Simulation summary

| formula | symmetry | system | functional | remark | result |
|---|---|---|---|---|---|
| Li2B2Se5 | C2/c | - | r2SCAN | - | ion-clamped dielectric constant 6.51; ionic dielectric constant ε_ion 2.87; refractive index 2.55; optical birefringence 0.329; below-gap reflectance 0.191; optical polarizability 25.9 Å³ per formula unit |
| Sr7Sn(BO3)6 | R-3 | holes | HSE06+SOC | The holes are so heavy that they may hop rather than move in bands, which the calculation assumes | thermoelectric power (TEP) at room temperature with doping of 1e+18 per cubic centimetre 775 μV/K; thermoelectric power (TEP) at room temperature with doping of 1e+19 per cubic centimetre 576 μV/K; thermoelectric power (TEP) at room temperature with doping of 1e+20 per cubic centimetre 378 μV/K; thermoelectric power (TEP) at room temperature with doping of 1e+21 per cubic centimetre 182 μV/K |